amorphous InGaZnO4, O atom (bonded to 1 In, 1 Ga and 2 Zn; 2.81 Å from the defect) at an O vacancy (charge +2; the missing O was bonded to 3 In and 1 Zn; nearest metals In at 2.2 Å, Zn at 2.3 Å, In at 2.4 Å, In at 2.6 Å and Ga at 3.1 Å) / r²SCAN (remark: such values missed their lab check; a learned potential made the glass) / ¹⁷O NMR quadrupolar coupling parameter C_Q: -2.94 MHz / asymmetry parameter of the nuclear quadrupole interaction: 0.64
gaseous Mo(PhEt), name: (ethylbenzene)molybdenum / ωB97X-D3(BJ) / E_ZPE: 4.318 eV
Ni(cyclo[CCHCHCHCH]) adsorbed on Ni/Si-terminated NiSi(111) / rev-vdW-DF2 / shortest Ni–Si bond length between adsorbate and surface: 2.27 angstrom / shortest bond from adsorbate Ni to surface Ni: 2.54 angstrom / shortest C–Si bond length between adsorbate and surface: 1.88 angstrom / longest intra-adsorbate Ni-C bond length: 2.23 angstrom / maximum C-C bond length within the adsorbate: 1.45 angstrom
polar o-Hf0.5Zr0.5O2 with 18.8% of the cations replaced by Ce, stress-free, one quasi-random Hf13Zr13Ce6O64 cell / DFT-LDA (remark: not checked against measurements) / mean electronic dielectric constant: 5.82
SiBr2Cl adsorbate on Mo5Si3(110), Si-terminated / optB88-vdW//rev-vdW-DF2 (remark: the same calculation in rev-vdW-DF2 missed its lab check) / E_form using HCl, SiH4, HBr and H2 gases as references: -3.69 eV
amorphous TiO2 with 4.1 OH per nm², (cyclopentadienyl)tris(dimethylamido)hafnium adsorbed, 1.46 nm² cell / r2SCAN+rVV10 (remark: one patch of a glass that a learned potential made; the adsorbed molecule has a nearly broken bond) / adsorption-induced dipole moment per cell, positive if its positive end points away from the surface: 0.28 e Å / ΔE_ZPE of adsorption: 0.15 eV / molar entropy of adsorption (harmonic) at 250 °C and 1 bar: -272 J/(mol K)
gas-phase reaction W(CO)5(PEt3) → W(CO)5 + PEt3 / a collision-limit estimate on ωB97M(2)//PBE0-D3(BJ) (remark: not checked against measurements) / common logarithm of an upper bound on the high-pressure-limit rate constant in s⁻¹ at 200 °C: -7.1 / common logarithm of an upper bound on the high-pressure-limit rate constant in s⁻¹ at 300 °C: -2.4 / common logarithm of an upper bound on the high-pressure-limit rate constant in s⁻¹ at 400 °C: 0.9
otherwise H-covered Ge(001) with a (2×1) reconstruction, reaction SiH2* → Si* + H2(g) (elimination from an adsorbed fragment; the group's H leaves with one of its own H atoms) bridging the two atoms of one dimer (Ge and Ge), 2.56 nm² cell / HSE06-D3(BJ)//r2SCAN+rVV10 with a ωB97M-V cluster correction (remark: not checked against measurements; a higher saddle may lie on the way; the saddle covers only part of the step) / reaction barrier: 1.78 eV / reverse barrier from the adsorbed products: 0.37 eV
the product complex of the gas-phase reaction Zr(N(CH3)2)4 + SiH3OH → Zr(N(CH3)2)3(OSiH3) + HN(CH3)2, singlet; second reactant: a molecular model of a lone silanol, in its smallest model; surface modeled: silica / ωB97M-V//ωB97X-D3(BJ) (remark: not checked against measurements) / H − H(separated reactants) at 298 K: -160.9 kJ mol⁻¹
LaF3 surface with (0001) orientation, ligand transfer F* + Hacac → acac* + HF, which hands acac to a top La atom (originally bonded to 9 F), 1.33 nm² cell / HSE06-D3(BJ)//r2SCAN+rVV10 (remark: not checked against measurements; other bonds change too; the product has a lower form) / reaction energy at infinite separation of both reactants and products: 0.32 eV / desorption energy of the product molecule: 0.87 eV
bare Ru(0001), RuO4 adsorbed on a full inhibitor layer of 1,3-dimethylimidazol-2-ylidene (bound by IMe → C5H7N2* + ½ H2; 3.8 per nm²), less one molecule per cell,, 1.57 nm² cell / transition-state theory on r2SCAN+rVV10 (remark: not checked against measurements; with estimated vibrations) / Arrhenius E_des for intact molecular desorption at 250 °C: 4.91 eV / log10 of the prefactor of molecular desorption in s⁻¹ at 250 °C: 17.7 / log10 of the molecular desorption rate constant in s⁻¹ at 150 °C: -40.8 / log10 of the molecular desorption rate constant in s⁻¹ at 250 °C: -29.6 / log10 of the molecular desorption rate constant in s⁻¹ at 350 °C: -22.0
a-In-Ga-O (cation ratio In:Ga = 2:1), O atom (bonded to 3 In and 1 Ga; 2.72 Å from the defect) at interstitial H (charge -1; as H on metal; nearest metals In at 1.9 Å, In at 2.0 Å, In at 2.4 Å, Ga at 2.7 Å and Ga at 3.2 Å) / r²SCAN (remark: not checked against measurements; a learned potential made the glass; usually not the lowest form at this charge; without the cell's charged background, about 0.2 eV higher per unit of positive charge; with the core hole its sign may differ) / O 1s binding energy shift in the initial-state approximation, relative to the O mean in the pristine film: 0.07 eV / ΔE_B(O 1s, initial state) with respect to the same site in the defect-free cell: -0.17 eV